Within hybrid DFT (HSE06), O vacancy near the amorphous La2O3/amorphous SiO2 interface (at a depth of 3.1 Å in amorphous La2O3 from interface 1, 4-fold coordinated by La) (remark: one site in one model; one charge is only metastable; the glass itself may hold the carrier; not converged with the cell's size; a charge may be bound only by the small cell; this method missed its lab check) is found to have a vertical level above valence band of amorphous La2O3 (charge -2 to -1) of 4.14 eV, a relaxation energy after the vertical transition (charge -2 to -1) of 0.64 eV and a mass-weighted displacement ΔQ between the charge states (-1/-2) of 5.1 amu^½ Å.